DFT results

When wurtz-stannite Cu2HgSiSe4(010) deposited on cubic CaF2(111) is calculated with r²SCAN+rVV10, the work of separation is 0.293 J/m², the shortest distance across is 2.38 Å and the interface dipole is 0.499 eV.
We ran r²SCAN with HSE06 band edges on BeHf on an amorphous HfO2 substrate (remark: a learned potential made the glass; doubtful) and found that its hole barrier is 4.36 eV.
We ran r2SCAN on ZrRhGa (space group #189) and found that its volume is 16.9 Å³ per atom.
We ran r2SCAN on the (061) surface plane of YCoSi2 (space group #63) (spin polarization neglected) and found that its work function is 3.96 eV.
When wurtz-stannite Cu2MgSiS4(010) deposited on orthorhombic PbZrO3(011) is calculated with r²SCAN+rVV10, the work of separation is 0.599 J/m², the shortest distance across is 1.89 Å and the interface dipole is 0.877 eV.
When Fm-3m RbCl(110) on C2/c SrAl4O7(001) is calculated with r²SCAN+rVV10 with HSE06 band edges, the valence offset (film less substrate) is -1.20 eV and the conduction offset (film less substrate) is -0.497 eV.
When fcc Au(111) deposited on rhombohedral MoS2(0001) is calculated with r²SCAN+rVV10 (remark: this method failed a lab check: work of separation), the work of separation is 0.614 J/m².
Measurements on Bi on GaAs find a Schottky barrier for electrons of 0.89 eV (300 K, n-type) and a Schottky barrier for holes of 0.61 eV (p-type, I-V). We ran r²SCAN with HSE06 band edges on a Bi/GaAs(001) stack (remark: this method failed a lab check: a barrier's change between two contacts on one III–V crystal; this method failed a lab check: a barrier's change between two nitrides or other such compounds on Si or Ge) and found that its electron barrier is 0.570 eV and its hole barrier is 0.655 eV.
When cubic ScB12(110) on SiC(110) [F-43m] is calculated with r²SCAN+rVV10 with HSE06 band edges (remark: this method failed a lab check: a barrier's change between two metals on one substrate), the electron barrier is 0.351 eV and the hole barrier is 1.87 eV.
When Ibam SiS2(010) on Pm-3m BaSnO3(110) is calculated with r²SCAN+rVV10, the work of separation is 0.296 J/m², the shortest distance across is 2.79 Å and the interface dipole is -0.375 eV.
When α-Al(110) on cubic ScPtSb(110), fit 2 is calculated with r²SCAN+rVV10 with HSE06 band edges (remark: this method failed a lab check: a barrier's change between two metals on one substrate), the electron barrier is 0.722 eV and the hole barrier is 0.0546 eV.
We ran r²SCAN+rVV10 with HSE06 band edges on Fm-3m Al(111) on R-3m Ba3P2O8(0001) (remark: this method failed a lab check: a barrier's change between two metals on one substrate) and found that its electron barrier is 4.71 eV and its hole barrier is 2.35 eV.